SrAuGe2 (Cmcm), +1% biaxial strain in the (001) plane by MACE-MPA-0 (machine-learned potential) → volume 24.0 Å³/atom